First-principles data

LaNi4Ir in Cmmm, 193Ir Mössbauer spectrum by r2SCAN → Ir IS vs. Ir metal 1.50 mm/s
rhombohedral PtIr in R-3m, 193Ir Mössbauer spectrum by r2SCAN → Ir IS vs. Ir metal -0.11 mm/s
orthorhombic CuIr2Ni3 in Fddd, 193Ir Mössbauer spectrum by r2SCAN → Ir IS vs. Ir metal 0.82 mm/s
tetragonal Zn9Ir2Sr in I41/amd, 193Ir Mössbauer spectrum by r2SCAN → Ir IS vs. Ir metal 0.09 mm/s